| Formula | Space group | Functional | TO phonon at Γ [cm⁻¹] | measured |
|---|---|---|---|---|
| rock-salt AgBr | Fm3̄m | PBE0 | 68.7 | zone-centre TO phonon 80 cm⁻¹ (infrared reflectivity oscillator fit) |
| KF | Fm-3m | revPBE | 141 | zone-centre TO phonon 192 cm⁻¹ (far-infrared spectroscopy) |
| rock-salt SrO | - | r²SCAN+D4 | 217 | zone-centre TO phonon 227 cm⁻¹ |
| 3C-SiC | F-43m | r²SCAN-L | 787 | zone-centre TO phonon 796.2 cm⁻¹ (3C, zero-pressure intercept of fit to pressure data, Raman scattering) |